Simulation summary

[DFT-HSE06] 4H-SiC (space group P63mc), complex formed by a Ga substitutional on Si and a B substitutional on C (Ga_Si–B_C), 4H polytype, charge -1, spin 1/2, on the hexagonal site of Si and the quasi-cubic site of C, about Cs symmetry, nucleus: C with 3 Si at 1.85 to 1.86 Å and 1 Ga at 1.98 Å, 3.28 Å from the atom with the most spin, mean of 2 alike: isotropic HFCC for ¹³C = 10.3 MHz, dipolar ¹³C hyperfine coupling constant T (A∥ = a_iso + 2T) = 5.81 MHz, N↑ − N↓ in the atom's Voronoi cell = 0.053 electrons, s contribution to the site's PAW-sphere spin magnetisation = 0.003 electrons, p-orbital spin population in the atom's PAW sphere = 0.029 electrons
[DD-PBE0 on HSE06 geometries] C (space group Fd-3m), S on C's site next to S on C's site, charge -1, spin 1/2, about Cs symmetry, nucleus: C with 4 C at 1.43 to 1.60 Å and 1 S at 2.08 Å, 2.08 Å from the atom with the most spin: isotropic HFCC for ¹³C = 43.4 MHz, dipolar ¹³C hyperfine coupling constant T (A∥ = a_iso + 2T) = 0.98 MHz, N↑ − N↓ in the atom's Voronoi cell = 0.015 electrons